Simulation summary

| compound | system | method | remark | result |
|---|---|---|---|---|
| OSG network (SiCOH) of composition Si<sub>27</sub>C<sub>18</sub>O<sub>45</sub>H<sub>54</sub> with 1.5 silicon atoms per CH3 group | one Ar atom, in the limiting constriction of one cell, whose centre lies 1.77 Å from the nearest atom of the undistorted network, shortest contact 2.46 Å for Ar···H | transition-state theory on r2SCAN+rVV10 | not checked against measurements; the glass is a bond-switching model; what the saddle joins is unconfirmed; the top is approximate, as no saddle converged; uncertain by an order of magnitude or more; a real film may be far more permeable | log_10 of the 25 °C dilute-gas permeability through that cell, expressed in mol s⁻¹ m⁻¹ Pa⁻¹ -16.5; log_10 of the 200 °C dilute-gas permeability through that cell, expressed in mol s⁻¹ m⁻¹ Pa⁻¹ -15.4; log_10 of the 400 °C dilute-gas permeability through that cell, expressed in mol s⁻¹ m⁻¹ Pa⁻¹ -14.8 |
| amorphous SiO2 of ordinary density, built by bond switching | one Ar atom, at one cell's bottleneck, in a ring of 7 Si and 7 O atoms, centred 2.22 Å from the nearest atom of the undisturbed glass, closest contact Ar to O 2.62 Å | transition-state theory on r2SCAN+rVV10 | this method missed its lab check on average over such films; the glass is a bond-switching model; uncertain by an order of magnitude or more; this model of silica is too open, and so too permeable | log_10 of the 25 °C dilute-gas permeability through that cell, expressed in mol s⁻¹ m⁻¹ Pa⁻¹ -36.9; log_10 of the 200 °C dilute-gas permeability through that cell, expressed in mol s⁻¹ m⁻¹ Pa⁻¹ -28.5; log_10 of the 400 °C dilute-gas permeability through that cell, expressed in mol s⁻¹ m⁻¹ Pa⁻¹ -24.3; log_10 of the 900 °C dilute-gas permeability through that cell, expressed in mol s⁻¹ m⁻¹ Pa⁻¹ -20.0 |
| amorphous SiOCN with 11% H (modelled as Si40O40N18C10H14) | one Kr atom, at one cell's bottleneck, in a ring of 7 Si, 2 N and 5 O atoms, centred 1.83 Å from the nearest atom of the undisturbed glass, closest contact Kr to O 2.57 Å | transition-state theory on r2SCAN+rVV10 | not checked against measurements; the glass is a bond-switching model; may hold only below about 10^4 Pa; uncertain by an order of magnitude or more; a real film may be far more permeable | log_10 of the 25 °C dilute-gas permeability through that cell, expressed in mol s⁻¹ m⁻¹ Pa⁻¹ -73.1 |
| organosilicate glass (SiCOH) with 25% of the bridging O atoms replaced by CH<sub>2</sub> (Si<sub>32</sub>C<sub>16</sub>O<sub>48</sub>H<sub>32</sub> supercell) | one He atom, in the limiting constriction of one cell, whose centre lies 1.88 Å from the nearest atom of the undistorted network, shortest contact 2.03 Å for He···H | transition-state theory on r2SCAN+rVV10 | not checked against measurements; the glass is a bond-switching model; uncertain by an order of magnitude or more; a real film may be far more permeable | log_10 of the 25 °C dilute-gas permeability through that cell, expressed in mol s⁻¹ m⁻¹ Pa⁻¹ -14.3; log_10 of the 200 °C dilute-gas permeability through that cell, expressed in mol s⁻¹ m⁻¹ Pa⁻¹ -13.7; log_10 of the 400 °C dilute-gas permeability through that cell, expressed in mol s⁻¹ m⁻¹ Pa⁻¹ -13.4 |
| non-crystalline SiBCN with 8 atom % H (represented by Si<sub>28</sub>B<sub>24</sub>N<sub>54</sub>C<sub>8</sub>H<sub>10</sub>) | one H2O molecule, in the limiting constriction of one cell, whose centre lies 2.17 Å from the nearest atom of the undistorted network, shortest contact 2.06 Å for O···H | transition-state theory on r2SCAN+rVV10 | not checked against measurements; the glass is a bond-switching model; may hold only below about 10^-3 Pa; for the intact gas, which may also react with the glass; what the saddle joins is unconfirmed; the barrier is only a lower bound for its path; uncertain by an order of magnitude or more; a real film may be far more permeable | log_10 of the 25 °C dilute-gas permeability through that cell, expressed in mol s⁻¹ m⁻¹ Pa⁻¹ -21.8 |
| 7 at.% F-doped silica glass (SiOF) modeled as Si<sub>36</sub>F<sub>8</sub>O<sub>68</sub> | one Cl2 molecule, at one supercell's bottleneck, ringed by 11 Si and 11 O atoms and centred 2.14 Å from the nearest atom of the empty host, with a closest Cl–O contact of 2.73 Å | transition-state theory on r2SCAN+rVV10 | not checked against measurements; the glass is a bond-switching model; may hold only below about 10^4 Pa; uncertain by an order of magnitude or more; a real film may be far more permeable | log_10 of the 25 °C dilute-gas permeability through that cell, expressed in mol s⁻¹ m⁻¹ Pa⁻¹ -40.2 |
| silicon oxycarbide (amorphous, 9 at% C, 0 at% H, model formula Si<sub>42</sub>C<sub>10</sub>O<sub>64</sub>) | one Ne atom, at the migration bottleneck of one glass model, inside a ring with 14 Si, 1 C and 13 O members, centred 2.97 Å from the nearest atom before gas insertion, tightest contact 2.97 Å from guest Ne to host O | transition-state theory on r2SCAN+rVV10 | not checked against measurements; the glass is a bond-switching model; the top is approximate, as no saddle converged; uncertain by an order of magnitude or more; a real film may be far more permeable | log_10 of the 25 °C dilute-gas permeability through that cell, expressed in mol s⁻¹ m⁻¹ Pa⁻¹ -11.4; log_10 of the 200 °C dilute-gas permeability through that cell, expressed in mol s⁻¹ m⁻¹ Pa⁻¹ -11.8; log_10 of the 400 °C dilute-gas permeability through that cell, expressed in mol s⁻¹ m⁻¹ Pa⁻¹ -12.0; log_10 of the 900 °C dilute-gas permeability through that cell, expressed in mol s⁻¹ m⁻¹ Pa⁻¹ -12.1 |
| borophosphosilicate glass with three B and two P to 14 Si (modelled as Si28B6P4O75) | one NH3 molecule, at one cell's bottleneck, in a ring of 5 Si, 1 B, 1 P and 7 O atoms, centred 2.14 Å from the nearest atom of the undisturbed glass, closest contact H to O 2.12 Å | transition-state theory on r2SCAN+rVV10 | not checked against measurements; the glass is a bond-switching model; a lower path may be missing; uncertain by an order of magnitude or more; a real film may be far more permeable | log_10 of the 200 °C dilute-gas permeability through that cell, expressed in mol s⁻¹ m⁻¹ Pa⁻¹ -19.8; log_10 of the 400 °C dilute-gas permeability through that cell, expressed in mol s⁻¹ m⁻¹ Pa⁻¹ -18.5; log_10 of the 900 °C dilute-gas permeability through that cell, expressed in mol s⁻¹ m⁻¹ Pa⁻¹ -17.0 |
| hydrogenated amorphous carbon (a-C:H, 36 at.% H, C<sub>96</sub>H<sub>54</sub> cell) | one Ar atom, bottleneck in one amorphous cell, ringed by 24 C atoms, centred 1.72 Å from the closest atom of the unperturbed matrix, shortest contact d(Ar–H) = 2.09 Å | transition-state theory on r2SCAN+rVV10 | not checked against measurements; the glass is a bond-switching model; uncertain by an order of magnitude or more; a real film may be far more permeable | log_10 of the 25 °C dilute-gas permeability through that cell, expressed in mol s⁻¹ m⁻¹ Pa⁻¹ -41.2; log_10 of the 200 °C dilute-gas permeability through that cell, expressed in mol s⁻¹ m⁻¹ Pa⁻¹ -31.1; log_10 of the 400 °C dilute-gas permeability through that cell, expressed in mol s⁻¹ m⁻¹ Pa⁻¹ -26.0 |
| OSG (SiCOH) with one methyl group per Si atom (modeled as Si<sub>22</sub>C<sub>22</sub>O<sub>33</sub>H<sub>66</sub>) | one HCl molecule, in the limiting constriction of one cell, whose centre lies 1.94 Å from the nearest atom of the undistorted network, shortest contact 1.60 Å for H···O | transition-state theory on r2SCAN+rVV10 | not checked against measurements; the glass is a bond-switching model; may hold only below about 10^5 Pa; a lower path may be missing; uncertain by an order of magnitude or more; a real film may be far more permeable | log_10 of the 25 °C dilute-gas permeability through that cell, expressed in mol s⁻¹ m⁻¹ Pa⁻¹ -21.5 |